DFT results

r2SCAN with HSE06 band edges predicts that F replacing O in CaO6P2 (space group Cc) (Wyckoff position 4a at (0.16, 0.22, 0.65), chemical potentials most favourable to the defect) has a formation energy ΔEf with the Fermi level at the center of the bandgap of 1.16 eV.
r2SCAN with HSE06 band edges gives the S vacancy in stannite CuInS4Zn2 (remark: further charges may be stable) a 0–0 transition energy for electron capture starting from charge state +2 of 1.46 eV, a reorganisation energy λ for electron capture by a centre of charge +2 of 1.37 eV, an average phonon energy for electron capture in charge state +2 of 15 meV, a HR factor S, lower limit (e⁻ capture, charge state +2) of 88.8 and a classical energy barrier to non-radiative electron capture by the defect in charge state +2 of 0.00 eV.
HSE06 hybrid DFT gives the (100) facet of IInTe (space group P2_1/c) (I termination above Te, from the bulk band edges) an EA of 4.09 eV.
HSE06 hybrid DFT gives Hf on Zr's site next to Mg on Zr's site in monoclinic ZrO2 (space group P21/c) a pair binding energy for EF = Ev + Eg/2 (> 0 is attractive) of 0.03 eV, a pair binding energy for n-type limit, EF = Ec (> 0 is attractive) of 0.03 eV and a pair binding energy for neutral defects (> 0 is attractive) of 0.00 eV.
r2SCAN meta-GGA predicts that the (001) facet of ordered FeSe1.5S0.5 (space group Pm) (Se termination above Fe and Se, from the bulk band edges) has an EA of 4.20 eV.
r2SCAN meta-GGA predicts that the (101) facet of Co2Si-type GeSr2 (Sr termination above SrGe) has a work function φ of 2.24 eV.
HSE06 hybrid DFT gives In replacing Zn in Al2GeN4Zn (space group I-42m) a (+/0) donor level above the valence band of 4.18 eV and a (+/0) donor level below the conduction band of 0.05 eV.
r2SCAN meta-GGA predicts that an Al–Ge defect pair (Al_Ga–Ge_Ga) in hexagonal GaN has a pair binding energy for Al_Ga^0 + Ge_Ga^+ ⇌ (Al_Ga–Ge_Ga)^+ (> 0 is attractive) of -0.01 eV.
r2SCAN meta-GGA gives the (10-11) facet of Rh5Y (space group P6/mmm) (half a plane of Rh termination above Rh and YRh2) a mean in-plane tensile surface stress of 1.7 N/m.
HSE06 hybrid DFT predicts that the (110) facet of γ-MnP4 (half a plane of P termination above P and P, from the bulk band edges) has an ionization energy of 5.70 eV.
r2SCAN with HSE06 band edges predicts that the Ca vacancy in rock-salt CaO (space group Fm-3m) has a full width at half maximum of the emission band at room temperature for electron capture at charge -1 of 0.58 eV.
r2SCAN meta-GGA gives a F–vacancy defect pair (F_S–V_Mo) in 2H-MoS2 (remark: F_S–v_Mo(-3) may not be converged; at or just beyond a band edge in HSE06) a (2−/3−) triple acceptor level above the valence band of 1.04 eV.
r2SCAN+rVV10 with HSE06 band edges predicts that a Se-on-Zn antisite defect in ordered ZnTe0.5Se0.5 (space group P-4m2) (growth conditions giving the lowest defect formation energy) (remark: further charges may be stable) has a formation energy at the VBM for charge state +2 of 2.04 eV, a formation energy at the VBM for charge state +1 of 1.98 eV, a formation energy at the VBM for charge state 0 of 2.18 eV, a formation energy at the VBM for charge state -1 of 3.63 eV and a formation energy at the VBM for charge state -2 of 4.93 eV.
r2SCAN with HSE06 band edges predicts that Al replacing Be in BeCd3S4 (space group P-43m) has a (+/0) donor level above the valence band of 2.72 eV and a (+/0) donor level below the conduction band of 0.04 eV.
r2SCAN with HSE06 band edges gives C replacing As in As6Ca5Ga2 (space group Pbam) (4g (0.16, 0.82, 0), in the defect's most favourable growth limit) (remark: further charges may be stable) a formation energy at the VBM for charge state -1 of 3.53 eV.
HSE06 hybrid DFT predicts that the Ta interstitial in monoclinic HfO2 has a (5+/4+) transition level above the valence band of 2.14 eV, a (5+/4+) transition level below the conduction band of 3.57 eV, a (4+/3+) transition level above the valence band of 3.02 eV, a (4+/3+) transition level below the conduction band of 2.70 eV, a (3+/2+) triple donor level above the valence band of 3.27 eV and a (3+/2+) triple donor level below the conduction band of 2.45 eV.
r2SCAN meta-GGA gives the (0001) facet of CaN2Zn2 (space group P-3m1) (Zn termination above N, from the bulk band edges) an ionization energy of 3.94 eV.
r2SCAN meta-GGA predicts that a neutral Sr vacancy in SrCaO2 (space group R-3m) (Sr-rich) has a formation energy of 8.05 eV.
r2SCAN with HSE06 band edges gives Al on Mg's site in Ba2Mg(BO3)2 (space group R-3m) a (+/−) transition level above the valence band of 4.96 eV and a (+/−) transition level below the conduction band of 1.65 eV.
Measurements on CoP3 (Im-3) find a formation enthalpy of -65 kcal/mol (298 K). r2SCAN meta-GGA predicts that CoP3 skutterudite has a formation energy of -0.51 eV per atom.
r2SCAN meta-GGA predicts that the (110) facet of CuNbO3 (space group C2/m) (O termination above O and NbO) has a mean in-plane tensile surface stress of 0.6 N/m.
HSE06 hybrid DFT gives the (211) facet of N12P6TeZn4 (space group I-43m) (half a plane of N termination above N, from the bulk band edges) an ionization energy of 7.29 eV.
r2SCAN+rVV10 gives CaMo2O11Se2 (space group P-1) an E_exf of 22.2 meV/Å², an energy per atom required to isolate a layer from the bulk of 47 meV atom⁻¹, a monolayer ionization energy of 7.81 eV and a monolayer electron affinity of 4.62 eV.
r2SCAN+U gives a random alloy of Ni0.75Ca0.25Nb2O6 (space group Pbcn) a volume per atom of 11.6 Å3/atom.
r2SCAN meta-GGA gives BaO7SrTa2 (space group Immm) an energy above the hull (EAH) of 0.0 meV atom⁻¹, a cohesive energy Ec of 6.93 eV per atom, a ρ of 7.31 g/cc and an E_form (SOC) of -3.328 eV per atom.
r2SCAN with HSE06 band edges gives interstitial H in monoclinic NaSbS2 (space group C2/c) (in the growth that favours it most) a formation energy ΔEf with the Fermi level at the center of the bandgap of 1.49 eV.
r2SCAN with HSE06 band edges predicts that the O self-interstitial in Bi10Mo3O24 (space group C2) (remark: further charges may be stable) has a (0/2−) transition level above the valence band of 1.06 eV and a (0/2−) transition level below the conduction band of 2.76 eV.
r2SCAN with HSE06 band edges gives Al replacing Mg in MgO6Pd2Pt (space group Cmmm) (chemical potentials set by the host's decomposition products) a formation energy at the VBM for charge state +1 of 1.75 eV and a formation energy at the VBM for charge state 0 of 2.22 eV.
r2SCAN+rVV10 with HSE06 band edges predicts that ordered AlSb0.5As0.5 (space group P-4m2) has a Fermi-level limit for hole doping measured upward from the top of the valence band of -0.49 eV and an n-type pinning energy below the conduction band minimum of -0.63 eV.
r2SCAN meta-GGA predicts that Zn_i diffusion in diamond-cubic Ge (net charge 0) (remark: At the lowest form or the saddle a carrier is only weakly bound, and spreads over much of the supercell) has a 3D migration barrier of 0.68 eV.
r2SCAN meta-GGA gives a statistically disordered mixed crystal of Zr5Si0.75Ga2.25 (space group P6_3/mcm) a mixing enthalpy of -6.4 meV atom⁻¹, an alloy interaction parameter of -0.090 eV per shared site, a spin magnetisation per atom of 0.05 Bohr magnetons per atom, a ρ of 6.55 g/cc and a relative excess volume V^E/V_Vegard of -0.2 %.
r2SCAN+rVV10 with HSE06 band edges gives Mo vacancy in WMo3S8 (space group P-6m2) (site 2h at 1/3 2/3 0.25) a no. of unpaired e⁻ (charge 0) of 0.00, a no. of unpaired e⁻ (charge -1) of 1 and a no. of unpaired e⁻ (charge -2) of 0.00.